trigonal Fe1 Ni1 Pt1 in #156 was studied in LDA, where its mean density of states in a window of roughly ±0.4 eV centred on E_F equals 0.990 states/eV per atom, its spin polarization near E_F equals -46.56 % and its largest atomic spin magnetic moment equals 2.728 μ_B. An indium dopant on a palladium site in tetragonal As2 Pd2 Sr1 in #123 (25% In) was studied in PBE, where its mean density of states in a window of roughly ±0.4 eV centred on E_F equals 0.379 states/eV per atom. trigonal Al5 As3 Ga1 N3 in #156 was studied in PBEsol, where its mean density of states in a window of roughly ±0.4 eV centred on E_F equals 0.111 states/eV per atom. Within PBEsol, a cobalt dopant on a nickel site in orthorhombic B2 Fe1 Ni1 in #38 (1 in 6) is found to have a mean density of states in a window of roughly ±0.4 eV centred on E_F of 0.461 states/eV per atom, a spin polarization near E_F of -6.60 %, a net spin magnetic moment per cell of 4.206 μ_B and a largest atomic spin magnetic moment of 0.788 μ_B. Within LDA, a neutral hydrogen interstitial in triclinic ordered Si0.5Sn0.5 in #1 (32-atom cell) is found to have a mean density of states in a window of roughly ±0.4 eV centred on E_F of 0.133 states/eV per atom. Neutral cadmium on the zinc site in rhombohedral ordered Cd0.6Zn0.4O in #166 (30-atom cell) was studied in r2SCAN, where its mean density of states in a window of roughly ±0.4 eV centred on E_F equals 0.009 states/eV per atom. Within r2SCAN, monoclinic Ge3 Ir4 Ni3 Pd1 Si5 in #6 is found to have a mean density of states in a window of roughly ±0.4 eV centred on E_F of 0.279 states/eV per atom and a mixing enthalpy with respect to Pm Ir4Ni4Ge3Si5 and Pm Ir4Pd4Ge3Si5 of 4.945 meV per atom. Within AM05, NiPtAs4 in P21/c is found to have a mean density of states in a window of roughly ±0.4 eV centred on E_F of 0.206 states/eV per atom. A carbon dopant on a nitrogen site (next to 6 Sc) in trigonal Lu1 N3 Sc2 in #164 (16.7% C) was studied in SCAN, where its mean density of states in a window of roughly ±0.4 eV centred on E_F equals 0.162 states/eV per atom. trigonal C1 W2 in #162 was studied in PBEsol, where its mean density of states in a window of roughly ±0.4 eV centred on E_F equals 0.574 states/eV per atom. Within GFN1-xTB (tight binding), neutral titanium on the niobium site in hexagonal Nb1 S4 Ti1 in #187 (24-atom cell) (remark: doubtful: it relaxed to a cell whose proportions differ from the given one's by over 8%) is found to have a mean density of states in a window of roughly ±0.4 eV centred on E_F of 0.809 states/eV per atom. Within LDA, RuB2-type OsB2 is found to have a mean density of states in a window of roughly ±0.4 eV centred on E_F of 0.224 states/eV per atom. Within vdW-DF-C09, orthorhombic Ag3 Cd3 In2 in #69 is found to have a mean density of states in a window of roughly ±0.4 eV centred on E_F of 0.324 states/eV per atom. orthorhombic Pd1 Pt1 Si2 (1 0 0) in #31 (5.3 Å film) was studied in PBE, where its mean density of states in a window of roughly ±0.4 eV centred on E_F equals 0.431 states/eV per atom. orthorhombic ordered Zr0.5Ti0.5Si in #26 was studied in r2SCAN, where its mean density of states in a window of roughly ±0.4 eV centred on E_F equals 0.348 states/eV per atom. A phosphorus dopant on a nitrogen site in B1 ZrN (1 in 16) was studied in AM05, where its mean density of states in a window of roughly ±0.4 eV centred on E_F equals 0.329 states/eV per atom.